Computed values

LAK on r²SCAN geometries gives a Ga atom (bonded to 5 O; 2.70 Å from the defect) at interstitial H (charge -1; as a hydroxyl; nearest metals Ga at 2.4 Å, Ga at 2.5 Å, Ga at 2.7 Å, Ga at 2.9 Å and Ga at 3.2 Å) in amorphous Ga2O3 (remark: such values missed their lab check; a learned potential made the glass; metals trap two of the electrons; includes a lasting rearrangement of the glass) a C_Q(⁷¹Ga) of 19.5 MHz.